Compound & Symmetry & Case & Functional & Remark & Result \\
\hline
GeSbTe3 & R-3, rhombohedral & electron carriers & r2SCAN + spin-orbit coupling & The undoped crystal's own electrons and holes change the coefficient by 10 μV/K or more up to 10¹⁸ per cm³ at 600 K and up to 10¹⁹ at 900 K, and the second set's often at heavier doping and lower temperature too. Those values hang on the gap, and on giving electrons and holes the same relaxation time. r2SCAN usually makes a gap too narrow. HSE06 gives these bands a gap of 0.34 eV & maximum S²σ/τ at 300 K for abs(S) ≥ 100 μV/K 1.3 ×10¹⁰ W/(m K² s) \\
Na3GaF6 & P21/c & electrons & HSE06 + spin-orbit coupling & - & (PF/τ)_max (300 K) 3.2 ×10¹⁰ W/(m K² s); (PF/τ)_max (600 K) 8.8 ×10¹⁰ W/(m K² s); (PF/τ)_max (900 K) 16 ×10¹⁰ W/(m K² s) \\